| crystal | symmetry | system | method | result |
|---|---|---|---|---|
| La$_{2}$(CN$_{2}$)$_{3}$ | C2/m, no. 12 | temp. 300 K | r2SCAN | median free path (heat carriers) 31 nm; median speed (heat carriers) 2.7 km/s; median lifetime (heat carriers) 9.7 ps |
| CsMn(CN)$_{3}$ | Fm-3m, no. 225 | temp. 600 K | r2SCAN | median free path (heat carriers) 3.5 nm; median lifetime (heat carriers) 0.77 ps |
| Sc$_{2}$(CN$_{2}$)$_{3}$ (scandium carbodiimide) | R-3c, no. 167 | temp. 300 K | r2SCAN | median free path (heat carriers) 40 nm; median lifetime (heat carriers) 11 ps |
| Sr5V3O12Br | P63/m | at 300 K | r2SCAN | median free path (heat carriers) 8.2 nm; median speed (heat carriers) 2.0 km/s; median lifetime (heat carriers) 4.2 ps |
| zabuyelite (Li2CO3) | C2/c | at 300 K | r2SCAN | median free path (heat carriers) 27 nm; median lifetime (heat carriers) 6.7 ps |
| eldfellite-type NaV(SO$_{4}$)$_{2}$ | - | temp. 300 K | r2SCAN+U | median free path (heat carriers) 3.7 nm; median lifetime (heat carriers) 1.3 ps |
| RbInP$_{2}$O$_{7}$ (rubidium indium diphosphate) | P2$_{1}$/c, no. 14 | temp. 300 K | r2SCAN | median free path (heat carriers) 3.2 nm; median lifetime (heat carriers) 1.9 ps |
| Gd2W4O15 | P21/c | at 300 K | r2SCAN | median free path (heat carriers) 26 nm; median lifetime (heat carriers) 11 ps |
| NaCoPO4 | P21/c | at 300 K | r2SCAN+U | median free path (heat carriers) 27 nm; median lifetime (heat carriers) 9.2 ps |
| Ba$_{2}$RuH$_{6}$ | Fm-3m, no. 225 | temp. 300 K | r2SCAN | median free path (heat carriers) 43 nm; median lifetime (heat carriers) 19 ps |
| cubic dysprosium(III) oxide | - | temp. 600 K | r2SCAN | median free path (heat carriers) 68 nm; median speed (heat carriers) 2.6 km/s; median lifetime (heat carriers) 22 ps |
| LaP5O14 | P21/c | at 300 K | r2SCAN | median free path (heat carriers) 3.7 nm; median lifetime (heat carriers) 2.2 ps |
| Th$_{2}$O(PO$_{4}$)$_{2}$ (dithorium oxide phosphate) | Cmce, no. 64 | temp. 300 K | r2SCAN | median free path (heat carriers) 22 nm |
| CsZr$_{2}$(AsO$_{4}$)$_{3}$ | R-3c, no. 167 | temp. 300 K | r2SCAN | median free path (heat carriers) 3.9 nm; median lifetime (heat carriers) 1.9 ps |
| CaCoSi$_{4}$O$_{10}$ | Ccce, no. 68 | temp. 300 K | r2SCAN+U | median free path (heat carriers) 1.9 nm; median lifetime (heat carriers) 0.86 ps |
| KZnB3O6 | P-1 | at 300 K | r2SCAN | median free path (heat carriers) 25 nm |